Compound	Method	Signed vertical distance of Mn above the clean slab's top atoms [angstrom]	off-center displacement of Mn [angstrom]	d_min(Mn–Ru) [angstrom]	Bader charge of the manganese atom [e]	Change in the slab's magnetic moment [μB]	Largest atomic displacement in the host lattice [angstrom]
Mn in place of one Ru atom in the top plane of the Ru(0001) surface	rev-vdW-DF2	0.04	0.04	2.61	0.51	2.4	0.02